Simulation summary

We ran DFT (PBEsol) on KNaZr2O6 (space group Cm) (remark: doubtful: the cell and its end members may not have kept one structure) and found that its enthalpy of mixing ΔH_mix from the C2/m end members KZrO3 and NaZrO3 is 5.322 meV atom⁻¹.